DFT results

According to r2SCAN+rVV10, VS2 in C2/m has an orbital-resolved DOS at EF for V 3d (eV⁻¹ per V atom) of 0.33 and an orbital-resolved DOS at EF for S 3p (eV⁻¹ per S atom) of 0.050.